Calculated properties

Within transition-state theory on r2SCAN+rVV10, the reaction Al-O + H2S → Al-SH + H-O of one molecule with one Al-O bond in amorphous LaAlO3 (at one 1.73 Å bond picked for a low transition state, with the attacked Al bonded to 4 O, and the leaving O to 2 Al and 1 La at angles of 114° and 138° to the bond) (remark: not checked against measurements; a learned potential made the glass; other bonds change too; the attacked bond doesn't fully break; no tunnelling or back reaction) is found to have a log10 of the frequency factor in s⁻¹ at 25 °C, zero-point term included of 13.1, a log10 of the frequency factor in s⁻¹ at 400 °C, zero-point term included of 13.0 and a log10 of the frequency factor in s⁻¹ at 900 °C, zero-point term included of 13.0.
Within transition-state theory on r2SCAN+rVV10, the reaction Na-O + H2 → Na-H + H-O of one molecule with one Na-O bond in a-Na<sub>2</sub>Si<sub>2</sub>O<sub>5</sub> (at one 2.41 Å bond picked for a low transition state, with the attacked Na bonded to 4 O, and the leaving O to 1 Si and 4 Na at angles of 76°, 89°, 112° and 137° to the bond) (remark: not checked against measurements; a learned potential made the glass; other bonds change too; includes the molecule's move from another atom, where it may react more easily; no tunnelling or back reaction) is found to have a log10 of the frequency factor in s⁻¹ at 25 °C, zero-point term included of 12.4, a log10 of the frequency factor in s⁻¹ at 400 °C, zero-point term included of 12.5 and a log10 of the frequency factor in s⁻¹ at 900 °C, zero-point term included of 12.5.
Within transition-state theory on r2SCAN+rVV10, the reaction B-N + H2S → B-SH + H-N of one molecule with one B-N bond in amorphous sp²-bonded BN (at one 1.42 Å bond picked as typical, with the attacked B bonded to 3 N, and the leaving N to 3 B at angles of 102° and 115° to the bond) (remark: not checked against measurements; the glass is a bond-switching model; the attacked bond doesn't fully break; no tunnelling or back reaction) is found to have a log10 of the frequency factor in s⁻¹ at 900 °C, zero-point term included of 12.8.
Within transition-state theory on r2SCAN+rVV10, the reaction P-O + HBr → P-Br + H-O of one molecule with one P-O bond in phosphosilicate glass with one P to eight Si (modelled as Si32P4O74) (at one 1.54 Å bond picked as typical, with the attacked P bonded to 4 O, and the leaving O to 1 P and 1 Si at an angle of 157° to the bond) (remark: not checked against measurements; the glass is a bond-switching model; rough, as the saddle's unstable mode wasn't resolved; no tunnelling or back reaction) is found to have a log10 of the frequency factor in s⁻¹ at 900 °C, zero-point term included of 11.1.
The reaction Si-O + H2O → Si-OH + H-O of one molecule with one Si-O bond in a-TiSi<sub>2</sub>O<sub>6</sub> (single site picked for low TS energy, d(Si–O) = 1.66 Å, attacked Si coordination 4 O, leaving O coordination 1 Si + 1 Ti, ∠Si–O–Ti = 142°) was studied in transition-state theory on r2SCAN+rVV10 (remark: not checked against measurements; a learned potential made the glass; other bonds change too; rough, as the saddle's unstable mode wasn't resolved; no tunnelling or back reaction), where its log10 of the frequency factor in s⁻¹ at 25 °C, zero-point term included equals 13.6, its log10 of the frequency factor in s⁻¹ at 400 °C, zero-point term included equals 13.2 and its log10 of the frequency factor in s⁻¹ at 900 °C, zero-point term included equals 13.0.
The reaction Ge-Ge + HCl → Ge-Cl + H-Ge of one molecule with one Ge-Ge bond in a-GeSe (at one representative 2.47 Å bond, attacked Ge coordinated to 2 Se and 2 Ge, leaving Ge coordinated to 2 Se and 2 Ge at 91°, 102° and 151° to that bond) was studied in transition-state theory on r2SCAN+rVV10 (remark: not checked against measurements; a learned potential made the glass; the highest of 2 saddles; a higher saddle may lie on the way; no tunnelling or back reaction), where its log10 of the frequency factor in s⁻¹ at 900 °C, zero-point term included equals 12.6.